DFT results

compound & symmetry & system & theory & remark & result \\
\hline
RhTi2 & I4/mmm & Au dopant on a Rh site (AuRh), site fraction 1/9 & TM & - & mean density of states in a window of roughly ±0.4 eV centred on E_F 0.640 states/eV per atom \\
GaZn3Ba & I4mm & - & OFR2 & - & mean density of states in a window of roughly ±0.4 eV centred on E_F 0.549 states/eV per atom \\
Al3Ni3Ru2Si2 & Amm2 & - & revTPSS & - & mean density of states in a window of roughly ±0.4 eV centred on E_F 0.328 states/eV per atom \\
InB5P3As3 & Cm & - & r2SCAN & - & mean density of states in a window of roughly ±0.4 eV centred on E_F 0.108 states/eV per atom \\
Cu6AgIr & P4/mmm & - & MS-PBEl & - & mean density of states in a window of roughly ±0.4 eV centred on E_F 0.621 states/eV per atom \\
BiCuYb & Cmc21 & - & r2SCAN & doubtful & mean density of states in a window of roughly ±0.4 eV centred on E_F 3.184 states/eV per atom \\
Sn2CuNiPd4 & Pmmm & Zn dopant on a Ni site (ZnNi), site fraction 1/4 & MS1 & - & mean density of states in a window of roughly ±0.4 eV centred on E_F 0.440 states/eV per atom \\
Pt4MoVSi6 & Pm & neutral Si vacancy (Vac_Si) (site 1 of 6), 24-atom simulation cell & HSE06 & - & mean density of states in a window of roughly ±0.4 eV centred on E_F 0.257 states/eV per atom \\
Zr2Ni2Ge3 & Cmcm & - & HISS & - & mean density of states in a window of roughly ±0.4 eV centred on E_F 0.279 states/eV per atom \\
CuNiRu & P3m1 & - & HSE06 & - & mean density of states in a window of roughly ±0.4 eV centred on E_F 0.710 states/eV per atom \\
Al5Ni2Zr & C2/m & Hf dopant on a Zr site (HfZr), site fraction 1/4 & r2SCAN & doubtful & mean density of states in a window of roughly ±0.4 eV centred on E_F 0.284 states/eV per atom \\
W2SiC & Pmm2 & - & r2SCAN-L & doubtful: it relaxed to a cell whose proportions differ from the given one's by over 8% & mean density of states in a window of roughly ±0.4 eV centred on E_F 0.436 states/eV per atom \\
ScTiMn4 & F-43m & neutral Sc vacancy, 24-atom cell & PBEsol & - & mean density of states in a window of roughly ±0.4 eV centred on E_F 1.306 states/eV per atom; net spin magnetisation per cell 0.000 μB; max. atomic spin moment m_s 0.000 μB \\
GaAlS2Te & Cm & - & WC & - & mean density of states in a window of roughly ±0.4 eV centred on E_F 0.141 states/eV per atom \\
SnCd4S5 & I4/mmm & neutral S vacancy (VS) (next to 2 Cd and 4 Sn), 50-atom simulation cell & r2SCAN+D3(BJ)-ATM & - & mean density of states in a window of roughly ±0.4 eV centred on E_F 0.101 states/eV per atom \\
WNbTiN3 & P-6 & - & MVS & - & mean density of states in a window of roughly ±0.4 eV centred on E_F 0.058 states/eV per atom \\